Calculated properties

LiAuO2 in C2/m
functional: PBEsol
net moment: 0.00 μB per atom

Ho5O5Br3Cl2 in P4/n
functional: r2SCAN+rVV10
energy of formation: -3.38 eV per atom

CsPt2P in P4/nmm
functional: r2SCAN
shear modulus: 27 GPa
Young's modulus: 69 GPa

LiCd2InSe4 in Cm
functional: HSEsol
theoretical least direct gap: 1.63 eV
density: 5.14 g/cm³
energy above competing phases: 18 meV/atom

LaPtAu in Imma
functional: r2SCAN+rVV10
density: 14.12 g/cm³
energy above competing phases: 177 meV/atom
cohesive energy: 5.56 eV/atom
states at Fermi level: 0.84 per eV per atom

Tl3Mo2Cl9 in R3m
functional: r2SCAN+U
volume: 27.9 Å³ per atom

K2ScInSe4 in P2/m
functional: r2SCAN+rVV10
net moment: 0.00 μB per atom

K4MgZnSi2 in C2/m
functional: r2SCAN
net moment: 0.00 μB per atom

RbCeS2 in R-3m
functional: r2SCAN
largest atomic moment: 1.00 μB
magnetisation: 0.10 T
lead of parallel spins over the best other order: 0.0 meV per magnetic atom

NaLu2HF6 in C2/m
functional: HSE06
volume: 12.8 Å³ per atom

Sc3B2H4 in R-3m
functional: PBE
shear modulus: 102 GPa
Young's modulus: 242 GPa

NaReO4 in I41/a
functional: r2SCAN
theoretical band gap: 4.06 eV

MnHAsO4 in P21/m
functional: r2SCAN+U
density: 5.01 g/cm³
energy above competing phases: 117 meV/atom

K3Na3Lu8O15 in C2/m
functional: r2SCANh
density: 7.34 g/cm³
energy above competing phases: 44 meV/atom

HgCdS2 in P-4m2
functional: r2SCAN
volume: 25.8 Å³ per atom

LiSi in I41/a
functional: r2SCAN+rVV10
density: 1.88 g/cm³
energy above competing phases: -9 meV/atom
cohesive energy: 3.43 eV/atom
experimental value: density 1.852 g/cm³

NaSrMnRuO6 in P1
functional: r2SCAN+U
energy of formation: -1.96 eV per atom

Li2MoO3 in C2/m
functional: r2SCAN+U
volume: 9.3 Å³ per atom

VO2(M1)
functional: r2SCAN
largest atomic moment: 0.86 μB
magnetisation: 0.40 T
size of the spin polarisation at Fermi level: 100 %
lead of parallel spins over the best other order: 50 meV per magnetic atom

KNiCrF6 in F-43m, double counting: following, kelvin: 600
functional: PBEsol+DMFT at 600 K, paramagnetic
paramagnet's gap by DMFT: 4.5 eV
paramagnet's largest lasting local moment along one axis by DMFT: 2.9 μB
largest instantaneous local moment along one axis by DMFT: 3.02 μB

NaVTe2 in P-3m1
functional: PBE
density: 5.14 g/cm³
energy above competing phases: 21 meV/atom
cohesive energy: 3.36 eV/atom
states at Fermi level: 1.15 per eV per atom

Na2Si2S5 in Cmcm, gap: HSE06, wavelength: 589, thickness: 500
functional: an independent-particle absorption spectrum (r2SCAN, shifted to HSE06's gap)
theoretical height of the onset of absorption above the band gap: 0.20 eV
refractive index at 589 nm: 2.10
birefringence at 589 nm: 0.028

BeAl2GeO6 in P21
functional: r2SCAN
density: 4.50 g/cm³
cohesive energy: 5.98 eV/atom

NpPuO4 in P4/mmm, compare: elements
functional: BEEF-vdW
formation energy in BEEF-vdW: -3.191 eV per atom
spread of the formation energy over BEEF-vdW's ensemble: 0.394 eV per atom

RaBa2Cl6 in P-6
functional: r2SCAN0
energy of formation: -2.99 eV per atom

Ti2CuBe3 in R-3m
functional: PBEsol
largest atomic moment: 0.72 μB
magnetisation: 0.36 T
size of the spin polarisation at Fermi level: 26 %
lead of parallel spins over the best other order: 27 meV per magnetic atom
experimental value: TiBe1.5Cu0.5 (alloy, Fd-3m): saturation moment per atom 0.08 μB (from spontaneous magnetization)

CoCrN2 in Pna21
functional: r2SCAN
largest atomic moment: 2.18 μB
magnetisation: 0.27 T
size of the spin polarisation at Fermi level: 100 %
lead of parallel spins over the best other order: -173 meV per magnetic atom

HoO(OH) in Pmn21
functional: PBEsol
electronic permittivity: 3.91
lowest optical vibration at Γ: 57 cm⁻¹
highest vibration at Γ, with the longitudinal shift: 3570 cm⁻¹

Tl3MnBr5 in Cmcm
functional: r2SCAN+rVV10
energy of formation: -0.98 eV per atom

Cs4Pb3P4S15 in P1
functional: r2SCAN
theoretical band gap: 2.68 eV

Hg2CdZnSe4 in I-42m
functional: r2SCAN+rVV10
bulk modulus: 57 GPa

ZrPdAuIn in F-43m
functional: r2SCAN
density: 11.38 g/cm³
cohesive energy: 4.55 eV/atom
states at Fermi level: 0.40 per eV per atom